Calculated properties

| compound | space group | case | functional | remark | vertical emission energy if radiative (hole capture at charge +1) [eV] | vertical photoionization energy (hole release from charge +2) [eV] |
|---|---|---|---|---|---|---|
| monoclinic HfO2 | P21/c | interstitial Co, net spin 1 μB at charge +2 and 2 μB at charge +1 | DFT (r2SCAN) | a lower electronic state was found; the host also self-traps holes; such energies were too low in their lab check | 1.16 | 3.52 |